DFT results

Compound & System & Functional & Remark & Result \\
\hline
hydrogen-covered 2×1 silicon (001) surface & band of the Ge-H stretch of GeH bonded to two Si (one mode per cell) at the reacting site after the step H* + H* → H2(g) (with both atoms from the first of two neighbouring top atoms that aren't dimerised (SiH-H and GeH-H); each site atom also has an outer H), simulation cell of 2.4 nm² & rev-vdW-DF2 & not checked against measurements; the product may have lower forms & I$_{IR}$ per cell (E ⊥ surface) 23 km/mol \\
hydroxylated (101) face of α-cristobalite SiO$_{2}$ with 4.9 OH nm⁻² present as single silanols & band of the Si-O stretch of OH bonded to Si (mixed with the motion of the slab's own bonds; one mode per cell) at the reacting site before the step O-SiH3* + H2O → O-SiH2(OH)* + H2 (earlier: SiH3(NiPr2) binds at O-H and loses NiPr2 as HNiPr2), simulation cell of 1.6 nm² & PBEsol & not checked against measurements; rough, from few k-points & in-plane IR intensity per cell (x + y) 64 km/mol \\